DFT results

## inverse trirutile Cr2MoO6
r2SCAN+U results
net spin moment: 0.0 μB per atom

## Rb3Mg3CH3Cl8 (space group Pmm2)
r2SCAN+rVV10 results
net spin moment: 0.0 μB per atom

## Ge1 Si5 Ti2 Zr1 (space group Cmcm)
r2SCAN results
net spin moment: 0.0 μB per atom

## Ba3PtO4 (space group Cmm2)
HSEsol results
net spin moment: 0.0 μB per atom

## Ni3Pt2In2Ga8 (space group R-3m)
r2SCAN results
net spin moment: 0.0 μB per atom

## CsPd4As2 (space group Cmmm)
r2SCAN results
net spin moment: 0.0 μB per atom

## Ba-Mg-Cu compound BaMg2Cu9 (space group R-3m)
r2SCAN results
net spin moment: 0.0 μB per atom

## L12 vanadium trialuminide
r2SCAN results
net spin moment: 0.0 μB per atom

## Ba-Ru-Ga compound Ba7Ru8Ga24 (space group P4/mmm)
r2SCAN results
net spin moment: 0.0 μB per atom

## sodium copper oxide NaCu6O8 (space group Pmn21)
r2SCAN results
net spin moment: 0.1 μB per atom

## Sr2BiTaO6 (space group P21/c)
r2SCAN+rVV10 results
net spin moment: 0.0 μB per atom

## Ba2 O1 Sb2 Th1 (space group Immm)
r2SCAN+rVV10 results
net spin moment: 0.0 μB per atom

## Tb-Pd-Ga compound Tb3Pd3Ga8 (space group Imm2)
r2SCAN results
remark: 4f moments left out
net spin moment: 0.0 μB per atom

## manganese cobalt silicide MnCoSi2 (space group P21)
r2SCAN results
net spin moment: 0.5 μB per atom

## Ca6RuPd2 (space group P-62m)
r2SCAN results
net spin moment: 0.0 μB per atom

## titania (space group P321)
PBEsol results
net spin moment: 0.0 μB per atom

## La12 Na1 O24 Sn2 V1 (space group R3)
r2SCAN results
net spin moment: 0.0 μB per atom

## Ni-Cu-Al compound NiCuAl3 (space group I4mm)
r2SCAN results
net spin moment: 0.0 μB per atom

## LiAg2CeF6 (space group Fm-3m)
r2SCAN+U results
remark: the magnetic order is undecided
net spin moment: 0.1 μB per atom

## inverse spinel NFO (space group Imma)
r2SCAN results
net spin moment: 0.3 μB per atom
expt.: NiFe2O4 (spinel, Fd-3m): saturation moment per atom 0.329 μB (low temperature)

## titanium oxide Ti16O31 (space group C2/m)
r2SCAN results
remark: the magnetic order is undecided
net spin moment: 0.0 μB per atom

## magnesium manganese oxide Mg10Mn3O16 (space group Pmmm)
r2SCAN+U results
remark: the magnetic order is undecided
net spin moment: 0.1 μB per atom

## magnesium manganese nitride MgMn4N5 (space group R-3m)
r2SCAN results
net spin moment: 0.0 μB per atom

## Cl1 Dy1 S1 (space group Pmmn)
r2SCAN+rVV10 results
remark: 4f moments left out
net spin moment: 0.0 μB per atom

## lithium magnesium oxide Li2MgO2 (space group Ibca)
r2SCAN results
net spin moment: 0.0 μB per atom

## Chevrel-phase Mo3Te4
r2SCAN+rVV10 results
net spin moment: 0.0 μB per atom

## lutetium rhodium oxide LuRhO3 (space group R3c)
r2SCAN results
net spin moment: 0.0 μB per atom

## Hf4 O24 Rb1 Sb2 Sm3 Te2 (space group P-3)
r2SCAN results
remark: 4f moments left out
net spin moment: 0.0 μB per atom

## Ru-Rh-Ir-Pt compound RuRhIr2Pt2 (space group P2/m)
r2SCAN results
net spin moment: 0.0 μB per atom

## La-Y-Co compound LaYCo (space group Immm)
r2SCAN results
remark: the magnetic order is undecided
net spin moment: 0.0 μB per atom

## lead zirconium oxide Pb2ZrO6 (space group P42/mnm)
r2SCAN results
net spin moment: 0.0 μB per atom

## Cu4Pt5IrTe11I4 (space group C2/m)
r2SCAN+rVV10 results
net spin moment: 0.0 μB per atom